Calculated properties

With DFT-r2SCAN, we obtain for NiPdCu₄ in P4/mmm a formation energy of -0.01 eV atom⁻¹. With DFT-r2SCAN, we obtain for Ba₈PdAu₄ in R3̄m a formation energy of -0.59 eV atom⁻¹. With DFT-r2SCAN, we obtain for Ti2CrRh5 in Pbam a formation energy of -0.62 eV atom⁻¹. Calculations on CoMnFe(PO₄)₃ in Pm with r2SCAN+U yield a formation energy of -2.14 eV atom⁻¹. Calculations on C₂₈H₂₈Br₂N₄O₁₀Zn in P1̄ with r2SCAN+rVV10 yield a formation energy of -0.35 eV atom⁻¹. With DFT-r2SCAN, we obtain for Ba2IrPtSn4 in Amm2 a formation energy of -0.72 eV atom⁻¹. Calculations on Y₅Rh₂Sn in I4/mcm with DFT-r2SCAN yield a formation energy of -0.75 eV atom⁻¹. Calculations on Zr₅Ru₁₉P₁₂ in P6̄2m with DFT-r2SCAN yield a formation energy of -0.89 eV atom⁻¹.